Calculated properties

According to PBEsol, Pb substituting for Sb in IrSbTe [P213] (1 in 8) has a substitution energy of 1.31 eV. According to LDA, the (100) surface of KRh2P2 [I4/mmm] (thickness t = 7.8 Å) (remark: doubtful: it includes the strain energy of another functional's geometry) has a γ_surf of 1.29 J m⁻². According to SevenNet-0 (machine-learned potential), SrPt2CuGa [I-4m2] has a cell volume per atom of 19.7 A^3/atom. According to r2SCAN, MoWIn2O8 [P-1] has an E_f of -2.04 eV/atom. According to PBEsol+SOC, BaMnAl3 [Pm-3m] has a calculated VBM–CBM gap of 0.00 eV. At the mBEEF level, a neutral vacancy on the silver sublattice in Ag2Cr3TaS8 [R-3m] (28 atoms per supercell) shows a density of states within about 0.4 eV of the Fermi energy of 0.269 states/eV per atom, a spin polarisation near the Fermi level of 49.83 %, a cell spin magnetic moment of 17.28 μ_B and a max. atomic spin moment m_s of 3.044 μ_B. At the r2SCAN level, Au3TaS4 [P-43m] shows a cell volume per atom of 26.1 A^3/atom. According to PBEsol, MnFePdNi [P3m1] (remark: doubtful) has an a-axis lattice constant of 2.564 Å, a cell length c of 8.125 Å, a ρ of 9.905 g/cm3, a nearest-neighbor distance averaged over all atoms of 2.426 Å and a shortest interatomic contact of 2.357 Å. At the HSE06 level, neutral interstitial hydrogen in Ba2FeBiO6 [I4/mmm] (30 atoms per supercell) (remark: not the ground state) shows a cell spin magnetic moment of 12.41 μ_B and a max. atomic spin moment m_s of 3.744 μ_B. At the r2SCAN+SOC level, LaTiPO [P4/nmm] shows a density of states within about 0.4 eV of the Fermi energy of 0.457 states/eV per atom. According to HSE06, a neutral vacancy on the manganese sublattice in FrMnSb [P4/nmm] (24-atom host supercell, chemical potentials taken from the elemental phases) (remark: doubtful: it includes the strain energy of another functional's geometry) has a formation enthalpy of 2.45 eV. According to HSE06, the (0001) surface of NiSn3 [P63/m] (thickness t = 7.9 Å) (remark: doubtful: it includes the strain energy of another functional's geometry) has a γ_surf of 0.59 J m⁻². At the vdW-DF-C09 level, neutral chromium on the scandium site in ScZnCrO4 [Imma] (28 atoms per supercell) shows a cell spin magnetic moment of 3 μ_B and a max. atomic spin moment m_s of 2.742 μ_B. According to r2SCAN, Ni substituting for Fe in Ta4FeP [P4/mcc] (1 in 4) has a substitution energy of -0.92 eV. At the HSE06+D3 level, P2S7 [P-1] shows an a-axis lattice constant of 6.253 Å, a unit-cell parameter b of 6.524 Å and a cell length c of 11.38 Å. At the PBEsol level, the (100) surface of ReCr2O6 [P42/mnm] (6.7 Å film) shows an electron work function of 5.31 eV.